First-principles data

Ir2CrGe in I4/mmm, 193Ir Mössbauer spectrum; r²SCAN; Ir Mössbauer ΔEQ: 1.74 mm/s; electric field gradient Vzz at Ir: 11.3 ×10²¹ V/m²; Ir-site field-gradient asymmetry parameter: 0.00
orthorhombic Zr2Fe2Al in Cmmm; r2SCAN + SOC; local orbital moment on Zr for spin quantisation along the c axis: -0.012 μ_B; local orbital moment on Fe for spin quantisation along the c axis: 0.049 μ_B; local orbital moment on Al for spin quantisation along the c axis: -0.002 μ_B; orbital moment of Zr for a-axis magnetisation: -0.013 μ_B; orbital moment of Fe for a-axis magnetisation: 0.046 μ_B; orbital moment of Al for a-axis magnetisation: -0.002 μ_B
orthorhombic Sr4Y2Cu4Fe2O15 in Fmmm; r2SCAN + SOC; magnetocrystalline anisotropy coefficient: 0.31 MJ/m³; MAE: 0.11 meV per magnetic atom
monoclinic SnO2Se2Cl8 in C2/c; r2SCAN+rVV10; u_rms(Sn) along a at 298 K: 0.146 angstrom; root-mean-square displacement of tin atoms along b at 298 K: 0.153 angstrom; u_rms of Sn along c at 298 K: 0.149 angstrom; u_rms(O) along a at 298 K: 0.158 angstrom; root-mean-square displacement of oxygen atoms along b at 298 K: 0.185 angstrom; u_rms of O along c at 298 K: 0.192 angstrom